Computed values

When Zn8Rh4Y (No. 139) is calculated with DFT-r2SCAN, the interband contribution to ε2 at 0.5 eV is 122, the interband contribution to ε2 at 0.75 eV is 45, the interband contribution to ε2 at 1 eV is 28, the interband contribution to ε2 at 1.25 eV is 17, the interband contribution to ε2 at 1.5 eV is 12 and the interband contribution to ε2 at 2 eV is 10.
We ran DFT-r2SCAN on AlGa2BaGe (No. 44) and found that its interband contribution to ε2 at 3 eV is 18 and its interband contribution to ε2 at 5 eV is 6.1.
When SnAuNb4B2 (No. 187) is calculated with DFT-r2SCAN, the interband contribution to ε2 at 0.5 eV is 59, the interband contribution to ε2 at 0.75 eV is 57, the interband contribution to ε2 at 1 eV is 43, the interband contribution to ε2 at 1.25 eV is 35, the interband contribution to ε2 at 1.5 eV is 24 and the interband contribution to ε2 at 2 eV is 17.
We ran DFT-r2SCAN on Pd4NiCo (No. 65) and found that its interband contribution to ε2 at 3 eV is 11 and its interband contribution to ε2 at 5 eV is 5.0.
We ran DFT-r2SCAN on Bi3SnPd12 (No. 123) and found that its interband contribution to ε2 at 0.5 eV is 43, its interband contribution to ε2 at 0.75 eV is 21, its interband contribution to ε2 at 1 eV is 25, its interband contribution to ε2 at 1.25 eV is 32, its interband contribution to ε2 at 1.5 eV is 34 and its interband contribution to ε2 at 2 eV is 34.
We ran DFT-r2SCAN on Ga2In2MgBa (No. 164) and found that its interband contribution to ε2 at 3 eV is 10 and its interband contribution to ε2 at 5 eV is 5.1.
When Tm2Te5 (No. 63) is calculated with r2SCAN+rVV10, the interband contribution to ε2 at 3 eV is 8.2 and the interband contribution to ε2 at 5 eV is 12.
When PdAg3 (I4/mmm) is calculated with DFT-r2SCAN, the interband contribution to ε2 at 3 eV is 7.7 and the interband contribution to ε2 at 5 eV is 3.9.
We ran DFT-r2SCAN on InAg (No. 187) and found that its interband contribution to ε2 at 0.5 eV is 15, its interband contribution to ε2 at 0.75 eV is 76, its interband contribution to ε2 at 1 eV is 87, its interband contribution to ε2 at 1.25 eV is 54, its interband contribution to ε2 at 1.5 eV is 27 and its interband contribution to ε2 at 2 eV is 18.
When Re2SbO6 (No. 15) is calculated with DFT-r2SCAN, the interband contribution to ε2 at 0.5 eV is 13, the interband contribution to ε2 at 0.75 eV is 16, the interband contribution to ε2 at 1 eV is 12, the interband contribution to ε2 at 1.25 eV is 11, the interband contribution to ε2 at 1.5 eV is 11 and the interband contribution to ε2 at 2 eV is 4.8.
When Sn4Pt2Ca3 (No. 12) is calculated with DFT-r2SCAN, the interband contribution to ε2 at 3 eV is 14 and the interband contribution to ε2 at 5 eV is 6.6.
When In2Ag8Cu (No. 12) is calculated with DFT-r2SCAN, the interband contribution to ε2 at 3 eV is 6.3 and the interband contribution to ε2 at 5 eV is 3.2.
When Ba2RhAg2 (C2/m) is calculated with DFT-r2SCAN, the interband contribution to ε2 at 3 eV is 10 and the interband contribution to ε2 at 5 eV is 3.5.
We ran DFT-r2SCAN on PdLa2Si3 (No. 69) and found that its interband contribution to ε2 at 0.5 eV is 23, its interband contribution to ε2 at 0.75 eV is 25, its interband contribution to ε2 at 1 eV is 18, its interband contribution to ε2 at 1.25 eV is 16, its interband contribution to ε2 at 1.5 eV is 19 and its interband contribution to ε2 at 2 eV is 18.
We ran DFT-r2SCAN on Al8AgSc2 (No. 123) and found that its interband contribution to ε2 at 3 eV is 21 and its interband contribution to ε2 at 5 eV is 7.8.
We ran DFT-r2SCAN on Pd2HfLa (No. 166) and found that its interband contribution to ε2 at 3 eV is 10 and its interband contribution to ε2 at 5 eV is 8.8.
We ran DFT-r2SCAN on Cr5Al8 (R3m) and found that its interband contribution to ε2 at 3 eV is 19 and its interband contribution to ε2 at 5 eV is 11.
We ran DFT-r2SCAN on Mg4TiNb3N8 (R-3m) and found that its interband contribution to ε2 at 0.5 eV is 5.5, its interband contribution to ε2 at 0.75 eV is 1.1, its interband contribution to ε2 at 1 eV is 0.38, its interband contribution to ε2 at 1.25 eV is 0.23, its interband contribution to ε2 at 1.5 eV is 0.29 and its interband contribution to ε2 at 2 eV is 0.56.
When Ag2Pd2Mg (No. 12) is calculated with DFT-r2SCAN, the interband contribution to ε2 at 0.5 eV is 45, the interband contribution to ε2 at 0.75 eV is 17, the interband contribution to ε2 at 1 eV is 8.6, the interband contribution to ε2 at 1.25 eV is 7.5, the interband contribution to ε2 at 1.5 eV is 8.9 and the interband contribution to ε2 at 2 eV is 9.7.
We ran DFT-r2SCAN on Ru5La2Si4 (No. 69) and found that its interband contribution to ε2 at 3 eV is 12 and its interband contribution to ε2 at 5 eV is 7.6.
When Rh2FeSc (No. 225) is calculated with DFT-r2SCAN, the interband contribution to ε2 at 0.5 eV is 44, the interband contribution to ε2 at 0.75 eV is 41, the interband contribution to ε2 at 1 eV is 34, the interband contribution to ε2 at 1.25 eV is 33, the interband contribution to ε2 at 1.5 eV is 31 and the interband contribution to ε2 at 2 eV is 23.
When Zr2ScCa3As6 (No. 12) is calculated with DFT-r2SCAN, the interband contribution to ε2 at 3 eV is 5.8 and the interband contribution to ε2 at 5 eV is 10.
We ran DFT-r2SCAN on InScSr (No. 129) and found that its interband contribution to ε2 at 0.5 eV is 19, its interband contribution to ε2 at 0.75 eV is 23, its interband contribution to ε2 at 1 eV is 31, its interband contribution to ε2 at 1.25 eV is 19, its interband contribution to ε2 at 1.5 eV is 18 and its interband contribution to ε2 at 2 eV is 15.
We ran DFT-r2SCAN on Ca3Ni6GaB2 (R-3m) and found that its interband contribution to ε2 at 0.5 eV is 68, its interband contribution to ε2 at 0.75 eV is 46, its interband contribution to ε2 at 1 eV is 35, its interband contribution to ε2 at 1.25 eV is 30, its interband contribution to ε2 at 1.5 eV is 19 and its interband contribution to ε2 at 2 eV is 12.